Simulation summary

* Cs₂RbI₃ (I4/mmm, no. 139): HSE06@PBE calculated energy band gap 4.86 eV